Simulation summary

compound & space group & method & result \\
\hline
ordered Mg$_{0.75}$Zn$_{0.25}$Te & P$\bar{4}$3m, No. 215 & r²SCAN+rVV10 & field gradient Vzz (Mg) 0.30 ×10²¹ V/m²; field gradient's asymmetry (Mg) 0.00; quadrupole coupling size (Mg) 1.46 MHz; highest NQR line (Mg) 0.439 MHz; field gradient Vzz (Zn) 0.00 ×10²¹ V/m²; field gradient Vzz (Te) 12.7 ×10²¹ V/m² \\
Ti3Ni4Zn2 & P-3m1 & r2SCAN & electrons per atom (filled shells, Ti 3d) 3.1; band centre from the Fermi level (filled shells, Ti 3d) -2.14 eV; electrons per atom (filled shells, Ni 3d) 8.9; band centre from the Fermi level (filled shells, Ni 3d) -2.33 eV; electrons per atom (filled shells, Zn 3d) 9.9; band centre from the Fermi level (filled shells, Zn 3d) -7.28 eV \\
Zr$_{3}$Ir$_{2}$Au$_{3}$ & P$\bar{6}$2m, No. 189 & r2SCAN & states at Fermi level with spin-orbit coupling 0.50 per eV per atom \\
Sr$_{2}$MgP$_{2}$ & Cmc2$_{1}$, No. 36 & r²SCAN+rVV10 & mean Bader charge (Sr) 1.41 e; mean Bader charge (Mg) 1.57 e; mean Bader charge (P) -2.20 e \\
La$_{2}$Rh$_{3}$In & R$\bar{3}$m, No. 166 & r2SCAN & states at the Fermi level 0.41 per eV per atom \\
CaNbGe$_{3}$ & P6$_{3}$/mmc, No. 194 & r2SCAN & interband ε2 (3 eV) 16; interband ε2 (5 eV) 9.0 \\
C$_{15}$H$_{11}$BF$_{2}$N$_{2}$ & C2/c, No. 15 & r²SCAN+rVV10 shifted to the HSE06 gap & computed onset above band gap 0.00 eV; onset of direct absorption at 10 per μm 2.35 eV; direct absorption at 589 nm 0.00 per μm; efficiency of an ideal solar cell 0.5 μm thick by direct absorption 13.1 % \\
Y$_{2}$MgHfO$_{6}$ & R3, No. 146 & r2SCAN & shear modulus 72.8 GPa; Young's modulus 186 GPa; Poisson ratio 0.28; density 6.24 g/cm³; hydrostatic bulk modulus 131 GPa; universal anisotropy index 0.31 \\
C$_{6}$H$_{8}$FNO$_{2}$ & P4$_{1}$, No. 76 & r²SCAN+rVV10 & mean electron mass 3.80 electron masses \\
YMn4S8 & R-3m & r²SCAN with spin–orbit coupling & magnetic anisotropy constant 0.079 MJ/m³; magnetic anisotropy energy 0.033 meV per magnetic atom; magnetic anisotropy field 0.91 T; magnetic hardness parameter 1.46; bound on the energy product 9 kJ/m³; spin magnetisation 0.22 T \\
alpha-Li$_{2}$MnSnS$_{4}$ & - & r²SCAN shifted to the HSE06 gap & refractive index at long wavelengths 2.15; electronic permittivity 4.61; refractive index at 589 nm 2.24; birefringence at long wavelengths 0.027; birefringence at 589 nm 0.039; Abbe number 15 \\
Pb$_{2}$B$_{2}$O$_{5}$ & P1, No. 1 & r²SCAN shifted to the HSE06 gap & refractive index at 589 nm (at 25° from a) 2.07; refractive index at 589 nm (at 27° from c) 2.10; refractive index at 589 nm (at 50° from b) 2.12 \\
Fe$_{6}$Al$_{2}$B & P$\bar{6}$2m, No. 189 & r2SCAN & shear modulus 73.8 GPa; Young's modulus 191 GPa; Poisson ratio 0.29; density 6.40 g/cm³; hydrostatic bulk modulus 153 GPa; universal anisotropy index 0.30 \\
SeS (selenium monosulfide) & C2, No. 5 & r²SCAN+rVV10 & elastic constant (C11) 35.6 GPa; elastic constant (C12) 2.5 GPa; elastic constant (C13) -1.2 GPa; elastic constant (C22) 18.6 GPa; elastic constant (C23) 16.3 GPa; elastic constant (C33) 26.9 GPa \\
CaMg$_{2}$FeH$_{8}$ & P$\bar{3}$m1, No. 164 & r²SCAN with spin–orbit coupling & valence spin splitting 0.00 meV; valence spin splitting coefficient α 0.00 eV Å; conduction spin splitting 0.00 meV; conduction spin splitting coefficient α 0.00 eV Å \\
TiTa$_{2}$W$_{3}$ & P4/mmm, No. 123 & r2SCAN & shear modulus 64.0 GPa; Young's modulus 176 GPa; Poisson ratio 0.38; density 16.1 g/cm³; hydrostatic bulk modulus 235 GPa; universal anisotropy index 0.06 \\
Sc$_{6}$Ni$_{18}$Ge$_{11}$ & Immm, No. 71 & r2SCAN & computed band gap 0.00 eV \\
V$_{2}$CSb & P6$_{3}$/mmc, No. 194 & r2SCAN & resistivity times mean free path along worst axis 21.9 ×10⁻¹⁶ Ω m² \\
TiSbSe$_{4}$ & C2/m, No. 12 & r²SCAN+rVV10 & electrons per atom (filled shells, Ti 3d) 2.6; band centre from the Fermi level (filled shells, Ti 3d) -2.47 eV; electrons per atom (filled shells, Sb 5s) 1.7; band centre from the Fermi level (filled shells, Sb 5s) -9.39 eV; electrons per atom (filled shells, Sb 5p) 2.5; electrons per atom (filled shells, Se 4p) 4.5 \\
ordered W$_{0.75}$Mo$_{0.25}$SeS & P$\bar{6}$m2, No. 187 & r²SCAN+rVV10 shifted to the HSE06 gap & computed onset above band gap 0.78 eV; onset of direct absorption at 10 per μm 2.24 eV; direct absorption at 589 nm 7.9 per μm; efficiency of an ideal solar cell 0.5 μm thick by direct absorption 13.6 % \\
Fe$_{3}$Ir$_{3}$Si$_{2}$ & R3m, No. 160 & r2SCAN & magnetisation 1.20 T; spin polarisation at Fermi level -36 % \\
Sr2Au4Ge3Bi & P-4m2 & r2SCAN & quadrupole coupling size (Bi) 271 MHz; highest NQR line (Bi) 45.2 MHz \\
CdZnIn4O8 & R3m & r2SCAN & hole mass (in the ab plane) 4.5 m_e; hole mass (along c) 3.0 m_e \\
YCuZnGa$_{2}$ & I$\bar{4}$m2, No. 119 & r2SCAN & plasma frequency 6.21 eV; rms Fermi velocity 9.03 ×10⁵ m/s; resistivity times mean free path 12.1 ×10⁻¹⁶ Ω m²; lowest plasma frequency 5.75 eV; highest plasma frequency 7.04 eV; resistivity times mean free path along best axis 9.51 ×10⁻¹⁶ Ω m² \\
Ti$_{2}$NbFe$_{5}$B$_{2}$ & P4/mbm, No. 127 & r2SCAN & interband ε2 (0.5 eV) 23; interband ε2 (0.75 eV) 15; interband ε2 (1 eV) 18; interband ε2 (1.25 eV) 26; interband ε2 (1.5 eV) 30; interband ε2 (2 eV) 40 \\
PtBi$_{2}$Se & R$\bar{3}$m, No. 166 & r²SCAN+rVV10 & wavelength (dip in reflectance) 480 nm; reflectance (dip in reflectance) 66 % \\
Sc$_{6}$FeCo & I4/mmm, No. 139 & r2SCAN & permittivity at 633 nm (ε1) 0.99; permittivity at 633 nm (ε2) 14 \\
Ba$_{2}$SrPt$_{2}$ & C2/m, No. 12 & r2SCAN & states at Fermi level with spin-orbit coupling 0.42 per eV per atom \\
Rb3Sm3US8 & R-3m & r²SCAN+rVV10 & mean Bader basin volume (Rb) 28.3 Å³; mean Bader basin volume (Sm) 18.0 Å³; mean Bader basin volume (U) 19.7 Å³; mean Bader basin volume (S) 34.1 Å³ \\
TaGaAl$_{2}$ & I4/mmm, No. 139 & r2SCAN & interband ε2 (3 eV) 35; interband ε2 (5 eV) 16 \\
Mg3Cu5 & P4/mmm & r2SCAN & energy of formation -0.03 eV per atom \\
Hf$_{2}$TiTe$_{4}$ & C2/m, No. 12 & r²SCAN+rVV10 & largest spin moment within a sphere 1.20 μB \\